Simulation summary

crystal	system	theory	remark	initial-state term of ΔE_B(O 1s) relative to the substrate line [eV]
clean (0001) surface of hexagonal La2O3	O atom (in CHO2; bonded to C, and to La of the surface; accepting an H bond from O) of reacted HCOOH (split into CHO2 (on La) and H (on O)), adsorbate coverage of 0.83 per nm²	r²SCAN ΔSCF on r²SCAN+rVV10 geometries	its lab check passed, but had no case like this; the substrate's O line converged slowly; other products may be lower	1.62
hydroxyl-covered wurtzite-type ZnO(0001) bearing 5.6 bridge-bonded OH groups per square nanometer	O atom (in HO2; bonded to H and O, and to Zn of the surface; donating an H bond to O) of the adsorbed product of the step OH* + H2O2 → OOH* + H2O, adsorbate coverage of 0.92 per nm²	r²SCAN ΔSCF on r²SCAN+rVV10 geometries	the slab has an unscreened polarization field; the slab's own field lowers the top's lines by roughly 0.2 eV against the substrate's; the product may have lower forms	1.60